Calculated properties

## L21 TaNi2Al
WC results
volume per atom: 13.0 Å³/atom